{"compound": "CsRbLu2Se4", "space_group": "P-1", "system": "C2/m order", "method": "GGA-PBE", "cell volume per atom [Å3/atom]": 30.9}
{"compound": "Ge3C", "space_group": "P3m1", "method": "GFN1-xTB (tight binding)", "frequency of the lowest Γ-point optical mode (negative values denote imaginary frequencies) [cm^-1]": 60.97}